Calculated properties

Calculations on Ta2NbN3 (tantalum niobium nitride) [P-6, No. 174] with PET-OMat-S (machine-learned potential) yield a C44 of 188.9 GPa, a VRH Poisson's ratio of 0.256, a polycrystalline longitudinal elastic wave velocity vl of 6.711 km/s, an isotropic aggregate VS of 3.845 km/s and a Debye temperature (elastic) of 561.0 K.
With PET-OMat-S (machine-learned potential), we obtain for Ti4CrMoNi2 intermetallic [P4/mmm, No. 123] a C44 of 39.73 GPa, a VRH Poisson's ratio of 0.363, a polycrystalline longitudinal elastic wave velocity vl of 5.650 km/s, an isotropic aggregate VS of 2.620 km/s and a Debye temperature (elastic) of 362.2 K.
With PET-OMat-S (machine-learned potential), we obtain for MgSc3Cu2 intermetallic [P4/mmm, No. 123] a C44 of 47.99 GPa, a VRH Poisson's ratio of 0.299, a polycrystalline longitudinal elastic wave velocity vl of 4.821 km/s, an isotropic aggregate VS of 2.584 km/s and a Debye temperature (elastic) of 320.0 K.
Calculations on ScV2B6 (scandium vanadium boride) [P6/mmm, No. 191] with SevenNet-l3i5 (machine-learned potential) yield a C44 of 150.2 GPa, a VRH Poisson's ratio of 0.245, a polycrystalline longitudinal elastic wave velocity vl of 10.04 km/s, an isotropic aggregate VS of 5.839 km/s and a Debye temperature (elastic) of 947.4 K.
With PET-OMat-S (machine-learned potential), we obtain for Ti4RuCo4Ni [P4/mmm] a C44 of 74.43 GPa, a VRH Poisson's ratio of 0.305, a polycrystalline longitudinal elastic wave velocity vl of 6.011 km/s, an isotropic aggregate VS of 3.181 km/s and a Debye temperature (elastic) of 450.5 K.
Calculations on Fr4ZnP2 (francium zinc phosphide) [R-3m, No. 166] with PET-MAD-S 1.6 (machine-learned potential) yield a C44 of 8.75 GPa, a VRH Poisson's ratio of 0.312, a polycrystalline longitudinal elastic wave velocity vl of 2.180 km/s, an isotropic aggregate VS of 1.141 km/s and a Debye temperature (elastic) of 107.7 K.
Calculations on Pt3Cu5 intermetallic [P4mm, No. 99] with EAM (force field) yield a C44 of 80.63 GPa, a VRH Poisson's ratio of 0.357, a polycrystalline longitudinal elastic wave velocity vl of 3.860 km/s, an isotropic aggregate VS of 1.817 km/s and a Debye temperature (elastic) of 262.2 K.
With SevenNet-l3i5 (machine-learned potential), we obtain for Li2CaMgCl6 (lithium calcium magnesium chloride) [R3, No. 146] a C44 of 14.50 GPa, a VRH Poisson's ratio of 0.299, a polycrystalline longitudinal elastic wave velocity vl of 4.757 km/s, an isotropic aggregate VS of 2.546 km/s and a Debye temperature (elastic) of 301.4 K.